* H-terminated GaN(0001), reaction InCH3(g) + H* → InH(CH3)* (insertion in a surface bond) at a surface Ga atom, 0.75 ML H coverage, 1.05 nm² surface cell: r²SCAN+rVV10 (remark: other bonds change too) ZPE contribution to the overall reaction energy, from the separated reactants to the product 0.07 eV
* hydrogen-passivated silicon (110) surface outside the reaction site, reaction Br* + H* → HBr(g) (recombinative desorption) at two top atoms that surface each other across a trough (Ge-Br and Ge-H), A = 1.25 nm² per surface cell: r²SCAN+rVV10 zero-point vibrational contribution to the energy of reaction to the separated products -0.08 eV
* clean InN(10-10), reaction Mg(C5H5)2(g) → MgC5H5* + C5H5* (dissociative adsorption; MgC5H5 goes to the N atom and C5H5 to the In atom) at two bonded surface atoms (bare In and bare N), 1.61 nm² cell: r²SCAN+rVV10 ZPE contribution to the overall reaction energy, from the separated reactants to the product -0.01 eV
* silicon (100)-(2×1) with a single hydrogen on each dimer atom, etch step (*Si)SiCl3 + Cl(g) → *Si• + SiCl4(g) (Cl• breaking the last Si-Si back bond; once the site has reacted with 2 HCl), surface area of 1.18 nm² per cell: r²SCAN+rVV10 (remark: without the halogen atom's spin-orbit coupling) zero-point correction to ΔEr, non-interacting reactants to non-interacting products 0.01 eV
* bare TiN(100), reaction RuCp2 → Ru(C5H5)* + C5H5* (dissociative adsorption), 1.16 nm² cell: r²SCAN+rVV10 ZPE contribution to the overall reaction energy, from the separated reactants to the product -0.07 eV
* amorphous Al₂O₃ network, reaction Al-O + HBr → Al-Br + H-O of one molecule with one Al-O bond, one bond chosen for a low-lying TS, d(Al–O) = 1.77 Å, ∠Al–O–Al = 91° and 138° from this bond, 4 O on the attacked Al, 3 Al on the leaving O: r²SCAN+rVV10 (remark: a learned potential made the glass; other bonds change too; the molecule falls apart with no barrier; the attacked bond doesn't fully break) ZPVE contribution to the reaction energy ΔEr (w.r.t. the gas-phase reactant and guest-free glass) 0.16 eV
* six-coordinate site of α-AlF₃(011̄2), ligand transfer F* + Hacac → acac* + HF, which hands acac to a top Al atom (originally bonded to 6 F), surface area of 1.92 nm² per cell: r²SCAN+rVV10 (remark: the product has a lower form) zero-point correction to ΔEr, non-interacting reactants to non-interacting products -0.09 eV
* otherwise clean Si(001)-2×1 with one C atom as the first atom's dimer partner, reaction Cl* + H* → HCl(g) (recombinative desorption) at neighbouring atoms of two dimers in one row (Si-Cl and Si-H), A = 2.36 nm² per surface cell: r²SCAN+rVV10 zero-point vibrational contribution to the energy of reaction to the separated products -0.08 eV
* W(110) surface, no adsorbates or surface termination groups, reaction RuO4 → RuO3* + O* (dissociative adsorption), A = 1.13 nm² per surface cell: r²SCAN+rVV10 (remark: other bonds change too) ZPE contribution to the overall reaction energy, from the separated reactants to the product -0.03 eV
* amorphous HfSiO₄ network, reaction Si-O + H2O → Si-OH + H-O of one molecule with one Si-O bond, for one 1.65 Å Si–O bond chosen for a low-energy transition state, attacked Si bonded to 4 O, leaving O bonded to 1 Si and 2 Hf at 102° and 127° to that bond: r²SCAN+rVV10 (remark: a learned potential made the glass; other bonds change too; the attacked bond doesn't fully break) ZPVE contribution to the reaction energy ΔEr (w.r.t. the gas-phase reactant and guest-free glass) 0.12 eV
* clean AlN(0001)-2×2 with Al adatoms, reaction GeH4(g) → GeH3* + H* (dissociative adsorption; GeH3 goes to the Al rest atom and H to the Al adatom) at an adatom and the nearest rest atom (bare Al and bare Al), 1.00 nm² cell: r²SCAN+rVV10 (remark: one fragment hasn't reached its own site; other bonds change too; the product isn't quite the equation's) ZPE contribution to the overall reaction energy, from the separated reactants to the product 0.00 eV
* α-cristobalite SiO₂(101) with 4.9 single Si-OH groups per nm², reaction O-Sn(NMe2)3* + O → O-Sn(NMe2)2(NMeCH2)* + OH (hydrogen abstraction by a radical; following O-H* + Sn(NMe2)4 → O-Sn(NMe2)3* + HNMe2; the grafted Sn is bonded to one O of the surface), A = 1.63 nm² per surface cell: r²SCAN+rVV10 (remark: other bonds change too) change in the reaction energy on including ZPE, for separated reactants going to separated products -0.06 eV
* hydroxylated tetragonal SrTiO3(001), SrO-ended, with 3.3 OH that bridge two Sr and 3.3 lattice OH per nm², etch step *Sr + *OH + HCl(g) + H2O(g) → *Sr-Cl + H2O(g) + H2O(g) (HCl turning OH into H2O, with H2O as the proton's relay, with its Cl going to Sr), 1.21 nm² cell: r²SCAN+rVV10 (remark: the surface is metastable, as it has a lower form) zero-point correction to ΔEr, non-interacting reactants to non-interacting products 0.08 eV
* otherwise clean Si(001)-2×1 with one Sn atom in the nearest like top site not bonded to the site, reaction Cl* + H* → HCl(g) (recombinative desorption) at neighbouring atoms of two dimers in one row (Si-Cl and Si-H), A = 2.36 nm² per surface cell: r²SCAN+rVV10 (remark: a state with two lone dangling bonds may have a lower, spin-polarized form) zero-point vibrational contribution to the energy of reaction to the separated products -0.08 eV
* a-Si₃N₄ with 4.3 NH₂/nm² and 4.3 NH/nm², etch step (*N)3Si(NH2) + H2O(g) → (*N)3Si(OH) + NH3(g) (H2O replacing NH2), scission of the 1.73 Å bond at the Si with starting Si-N bonds of 1.73, 1.73, 1.79 and 1.79 Å, in-plane cell area 1.16 nm²: r²SCAN+rVV10 (remark: its edge-sharing tetrahedra may be unusually reactive; one patch of a glass that a learned potential made; one site of one small amorphous model; the surface is metastable, as it has a lower form) ZPVE term in ΔEr (sep. reactants → sep. products) 0.01 eV
* clean Si(001)-2×1, reaction P (second layer) + Si (top layer) → P (top layer) + Si (second layer) (direct exchange between the top two layers; the two bonded atoms swap places directly, with no adatom or vacancy to help), 2.36 nm² cell: r²SCAN+rVV10 (remark: a bare dimer is flat rather than buckled in some state; a structure isn't fully relaxed) ZPE correction to the reaction energy 0.01 eV
* a-Si₂N₂O slab carrying 1.7 NH₂, 3.4 OH and 3.4 NH per nm² of surface, etch step (*O)SiF3 + HF(g) → *OH + SiF4(g) (HF breaking the last Si-O back bond; once the site has reacted with 2 HF; the site also has a dative bond to *NH2), at the Si that starts bonded to F at 1.64, F at 1.64, F at 1.67, N at 1.75 and O at 1.77 Å, whose 1.77 Å bond breaks, 1.18 nm² cell: r²SCAN+rVV10 (remark: its edge-sharing tetrahedra may be unusually reactive; one patch of a glass that a learned potential made; one site of one small amorphous model; other bonds change too; the reference surface relaxed to a lower form; the surface is metastable, as it has a lower form) ZPVE term in ΔEr (sep. reactants → sep. products) 0.02 eV
* Si(001)-(2×1)-H surface, one As atom located just below the surface reaction site, reaction H* + H* → H2(g) (recombinative desorption) at the two atoms of one dimer (Si-H and Si-H), A = 2.36 nm² per surface cell: r²SCAN+rVV10 (remark: its electronic state is in doubt) zero-point vibrational contribution to the energy of reaction to the separated products -0.16 eV
* amorphous TiO2, reaction Ti-O + H2O → Ti-OH + H-O of one molecule with one Ti-O bond, at one 1.77 Å bond picked as typical, with the attacked Ti bonded to 6 O, and the leaving O to 2 Ti at an angle of 155° to the bond: r²SCAN+rVV10 (remark: a learned potential made the glass; other bonds change too; the attacked bond doesn't fully break) ZPVE contribution to the reaction energy ΔEr (w.r.t. the gas-phase reactant and guest-free glass) 0.13 eV
* hydrogenated a-SiCN containing 21 atom % H (Si₄₆N₃₂C₂₆H₂₈ supercell), reaction Si-N + HF → Si-F + H-N of one molecule with one Si-N bond, for one typical Si–N bond of length 1.73 Å, Si bound to 2 N and 2 C, departing N bound to 3 Si, Si–N–Si angles of 121° and 122° to this bond: r²SCAN+rVV10 (remark: the glass is a bond-switching model; this glass's gap and easiest reactions may be those of defects; the attacked bond doesn't fully break) ZPVE contribution to the reaction energy ΔEr (w.r.t. the gas-phase reactant and guest-free glass) 0.12 eV
* Si(001)-(2×1), otherwise clean, 1 subsurface Ga atom under the site, reaction H* + H* → H2(g) (recombinative desorption) at neighbouring atoms of two dimers in one row (Si-H and Si-H), A = 2.36 nm² per surface cell: r²SCAN+rVV10 (remark: a bare dimer is flat rather than buckled in some state; other bonds change too) zero-point vibrational contribution to the energy of reaction to the separated products -0.16 eV
* β-ZrF4(100) with one added ZrF4 unit, ligand transfer F* + Hacac → acac* + HF, which hands acac to the added Zr atom (originally bonded to 6 F), 1.54 nm² cell: r²SCAN+rVV10 (remark: a surface atom is also pulled from its site) zero-point correction to ΔEr, non-interacting reactants to non-interacting products -0.10 eV
* amorphous HfO2, reaction Hf-O + CH3OH → Hf-OCH3 + H-O of one molecule with one Hf-O bond, at one 2.17 Å bond picked as typical, with the attacked Hf bonded to 7 O, and the leaving O to 4 Hf at angles of 101°, 106° and 130° to the bond: r²SCAN+rVV10 (remark: a learned potential made the glass; other bonds change too; the attacked bond doesn't fully break) ZPVE contribution to the reaction energy ΔEr (w.r.t. the gas-phase reactant and guest-free glass) 0.19 eV
* Ru(0001) with a terrace F coverage of 4.0 nm⁻², etch step *RuOF2 + *F → RuOF3(g) (the Ru is an adatom, and takes F from the terrace), surface area of 1.01 nm² per cell: r²SCAN+rVV10 (remark: other bonds change too; the open-shell product is less sure) ΔZPE for the step to the separated products -0.03 eV
* otherwise adsorbate-free Al₀.₂₅Ga₀.₇₅N(101̄0) surface, reaction Mg(C5H5)2(g) + NH2* → NH(MgC5H5)* + C5H6(g) (exchange with a surface group; the two bonds swap partners) at a surface Ga atom, next to an H-covered N atom, in-plane cell area 1.29 nm²: r²SCAN+rVV10 (remark: one random arrangement of the alloy) change in the reaction energy on including ZPE, for separated reactants going to separated products -0.03 eV
* FSG dielectric (SiOF) with [F] = 7 at.% (Si₃₆F₈O₆₈), reaction Si-F + HF → Si-F + HF of one molecule with one Si-F bond, one 1.58 Å bond sampled as typical, leaving F initially bonded to 1 Si, attacked Si lying 1.58 Å from its F neighbour and 1.60, 1.60 and 1.61 Å from its three O neighbours: r²SCAN+rVV10 (remark: the glass is a bond-switching model; an exchange, so it measures only a rearrangement of the glass) zero-point contribution to the reaction energy (referenced to the isolated molecule and the empty glass, by-product in the gas phase) 0.00 eV
* F-terminated m-ZrO₂(1̄11) (18.0 F nm⁻²), ligand transfer F* + Hacac → acac* + HF, which hands acac to a top Zr atom (originally bonded to 5 F and 3 O), surface area of 1.33 nm² per cell: r²SCAN+rVV10 (remark: other bonds change too; the starting site has a lower form; the surface is metastable, as it has a lower form) zero-point correction to ΔEr, non-interacting reactants to non-interacting products -0.04 eV
* otherwise clean Si(001)-2×1, with one Sb atom as the first atom's partner in its dimer, reaction Cl* + H* → HCl(g) (recombinative desorption) at neighbouring atoms of two dimers in one row (Si-Cl and Si-H), 2.36 nm² cell: r²SCAN+rVV10 zero-point vibrational contribution to the energy of reaction to the separated products -0.08 eV
* β-Ga₂O₃(010) slab with a fluorinated surface holding 11.6 F per nm², ligand transfer F* + Sn(acac)2 → acac* + SnF(acac), which hands acac to a top Ga atom (originally bonded to 3 F and 2 O), surface area of 1.37 nm² per cell: r²SCAN+rVV10 (remark: the surface is metastable, as it has a lower form) zero-point correction to ΔEr, non-interacting reactants to non-interacting products 0.00 eV
* Nb(110) with a terrace Cl coverage of 0.8 nm⁻², etch step *NbO + *Cl → NbOCl(g) (the Nb is an adatom, and takes Cl from the terrace), surface area of 1.23 nm² per cell: r²SCAN+rVV10 (remark: the open-shell product is less sure) ΔZPE for the step to the separated products -0.04 eV
* silicon (amorphous, hydrogenated, 10 at.% H, cell formula H₁₂Si₁₀₈), reaction Si-H + H2 → Si-H + H2 of one molecule with one Si-H bond, at one 1.5 Å bond picked for a low product, with the attacked Si bonded to 1 H and 3 Si, and the leaving H to 1 Si: r²SCAN+rVV10 (remark: a learned potential made the glass; some cells of the glass have a lower form; an exchange, so it measures only a rearrangement of the glass; counted from a lower form of the glass) zero-point contribution to the reaction energy (referenced to the isolated molecule and the empty glass, by-product in the gas phase) 0.00 eV
* (110) facet of ZnF₂, ligand transfer F* + HCl → Cl* + HF, which hands Cl to a top Zn atom (originally bonded to 5 F), surface area of 1.65 nm² per cell: r²SCAN+rVV10 zero-point correction to ΔEr, non-interacting reactants to non-interacting products 0.04 eV